Crystal, Symmetry, Method, ⟨d⟩ from the Bi site to its 11 NNs [Å]
Ni3Ag3Bi2, Pm, GGA-PBEsol, 2.928